Simulation summary

Calculations on a surface N atom (bonded to H and Si, and to Si of the adsorbate; donating an H bond to N; level with the adsorbate-free surface's top heavy atom) beside the adsorbed product of the step N-H* + SiI4 → N-SiI3* + HI on β-Si3N4(0001) with 6.0 NH2 and 6.0 NH per nm² (coverage 0.67 per nm²) with PBEsol ΔSCF on r²SCAN+rVV10 geometries (remark: its lab check passed, but had no case like this; the product may have lower forms) yield a core-level N 1s binding energy (from the vacuum level of the adsorbate-free surface, calibrated to one measured line) of 401.70 eV and a core-level N 1s binding-energy shift (relative to the substrate's own line) of 1.15 eV.
Calculations on an N atom (bonded to 2 H and C, and to Zr of the surface; donating an H bond to O) of intact adsorbed (3-aminopropyl)triethoxysilane on surface-hydroxylated m-ZrO2(-111) (4.5 OH_br/nm²) (adsorbed at an areal density of 0.75/nm²) with r²SCAN ΔSCF on r²SCAN+rVV10 geometries (remark: its lab check passed, but had no case like this; a bond of the surface opens) yield a core-level N 1s binding energy (from the vacuum level of the adsorbate-free surface, calibrated to one measured line) of 404.03 eV.
Calculations on an N atom (in C2H6HfN; bonded to 2 C and Hf) of the adsorbed product of the step O-H* + (O)2Hf(NMe2)2* → (O)3Hf(NMe2)* + HNMe2 (earlier: Hf(NMe2)4 binds at O-H and loses NMe2 as HNMe2, then the grafted group loses NMe2 as HNMe2 to another O-H) on surface-hydroxylated m-HfO2(001) (7.6 OH_br/nm²) (adsorbed at an areal density of 0.95/nm²) with HSE06 ΔSCF on r²SCAN+rVV10 geometries (remark: its lab check passed, but had no case like this; the product may have lower forms) yield a core-level N 1s binding energy (from the vacuum level of the adsorbate-free surface, calibrated to one measured line) of 402.41 eV.
Calculations on a surface N atom (bonded to 3 Ga, and to Ru of the adsorbate; 0.1 Å below the adsorbate-free surface's top heavy atom) beside reacted RuO4 (split into O3Ru (on Ga and N) and O (on Ga)) on bare, unpassivated (10-10) GaN (adsorbed at an areal density of 1.01/nm²) with HSE06 ΔSCF on r²SCAN+rVV10 geometries (remark: its lab check passed, but had no case like this; other products may be lower) yield a core-level N 1s binding energy (from the vacuum level of the adsorbate-free surface, calibrated to one measured line) of 401.76 eV and a core-level N 1s binding-energy shift (relative to the substrate's own line) of -0.03 eV.
Calculations on an N atom (in C8H25HfN4; bonded to 2 C and Hf; one of 2 alike) of reacted Hf(NMe2)4 (turned into C8H26HfN4O (with H2O from the slab, on Ge and O)) on Ge(100)-(2×1), with one OH and one H on each dimer, and every OH on the same side of the row (coverage 0.78 per nm²) with r²SCAN ΔSCF on r²SCAN+rVV10 geometries (remark: its lab check passed, but had no case like this; other products may be lower) yield a core-level N 1s binding energy (from the vacuum level of the adsorbate-free surface, calibrated to one measured line) of 401.71 eV.
With HSE06 ΔSCF on r²SCAN+rVV10 geometries, we obtain for a surface N atom (bonded to 3 Al, and to Ti of the adsorbate; 0.1 Å above the adsorbate-free surface's top heavy atom) beside the adsorbed product of the step TiCl4 → TiCl3* + Cl* on bare, unpassivated (10-10) AlN (adsorbed at an areal density of 1.08/nm²) (remark: its lab check passed, but had no case like this; the product may have lower forms) a core-level N 1s binding energy (from the vacuum level of the adsorbate-free surface, calibrated to one measured line) of 401.51 eV and a core-level N 1s binding-energy shift (relative to the substrate's own line) of 0.39 eV.
With PBEsol ΔSCF on r²SCAN+rVV10 geometries, we obtain for an N atom (bonded to 2 C and Ta, and to Si of the surface) of intact adsorbed Ta(NMe2)5 on bare NiSi (010) substrate (Pnma axes, b < a, c) (adsorbed at an areal density of 0.44/nm²) (remark: its lab check passed, but had no case like this; the thin slab distorts; the surface is metastable, as it has a lower form; at best metastable, as a reacted form is lower) a core-level N 1s binding energy (from the Fermi level, calibrated to one measured line) of 400.06 eV.
With r²SCAN ΔSCF on r²SCAN+rVV10 geometries, we obtain for a surface N atom (bonded to 3 Ti, and to Si of the adsorbate; level with the adsorbate-free surface's top heavy atom) beside the adsorbed product of the step N-H* + SiH3(NiPr2) → N-SiH3* + HNiPr2 on NH-terminated TiN(111) (1 ML of NH on the sites of the next N layer) (adsorbed at an areal density of 1.08/nm²) (remark: its lab check passed, but had no case like this; an idealized termination; the product may have lower forms) a core-level N 1s binding energy (from the Fermi level, calibrated to one measured line) of 396.47 eV, a core-level N 1s binding-energy shift (relative to the substrate's own line) of -0.75 eV, an initial-state part of the N 1s shift (relative to the substrate's own line) of -1.17 eV and a final-state (screening) part of the N 1s shift (relative to the substrate's own line) of 0.42 eV.
Calculations on an added N atom (bonded to 1 N at 1.36 Å, 2 Ti at 2.00 to 2.03 Å and 1 Zr at 2.35 Å; 0.7 Å outside the electrode's outer plane) at N on O's site (0.7 Å outside the electrode's outer plane) in a stack of m-ZrO2(010) with TiN(001) top and bottom electrodes and 5.5 additional O atoms per nm² with PBEsol ΔSCF on r²SCAN geometries (remark: atoms' shifts narrowly missed their lab check; one small model of the interface; includes a wider rearrangement of the stack; atoms move off their sites) yield a core-level N 1s binding energy (from the Fermi level, calibrated to one measured line) of 397.68 eV, a core-level N 1s binding-energy shift (relative to the mean line inside the electrode without the defect) of 0.28 eV, an initial-state part of the N 1s shift (relative to the mean line inside the electrode without the defect) of 0.03 eV and a final-state (screening) part of the N 1s shift (relative to the mean line inside the electrode without the defect) of 0.25 eV.
Calculations on an N atom (in C12H29N3Ta; bonded to C and Ta) of the adsorbed product of the step O-H* + Ta(NtBu)(NEt2)3 → O-Ta(NtBu)(NEt2)2* + HNEt2 on hydroxylated α-Al2O3(0001), with 15.3 bridging OH per nm² (coverage 0.73 per nm²) with HSE06 ΔSCF on r²SCAN+rVV10 geometries (remark: its lab check passed, but had no case like this; the product may have lower forms) yield a core-level N 1s binding energy (from the vacuum level of the adsorbate-free surface, calibrated to one measured line) of 400.37 eV.
Calculations on an N atom (in C6H18AlN3; bonded to 2 C and Al; one of 2 alike) of reacted Al(NMe2)3 (inserted into a surface Ge-Si bond) on Si0.5Ge0.5(100)-2×1 with 1 ML of H (one on every dimer atom) (adsorbed at an areal density of 0.82/nm²) with HSE06 ΔSCF on r²SCAN+rVV10 geometries (remark: its lab check passed, but had no case like this; one random arrangement of the alloy; other products may be lower) yield a core-level N 1s binding energy (from the vacuum level of the adsorbate-free surface, calibrated to one measured line) of 402.06 eV.
With r²SCAN ΔSCF on r²SCAN+rVV10 geometries, we obtain for an N atom (in C10H24N3W; bonded to C and W, and to 2 Mo of the surface) of reacted W(NtBu)2(NMe2)2 (split into C10H24N3W (on Mo) and C2H6N (on Mo)) on uncovered (110) face of molybdenum (adsorbed at an areal density of 0.65/nm²) (remark: its lab check passed, but had no case like this; other products may be lower) a core-level N 1s binding energy (from the Fermi level, calibrated to one measured line) of 397.63 eV.